- Mo4Al3 (I4/mmm): r²SCAN resistivity ρ at 300 K 66 μΩ-cm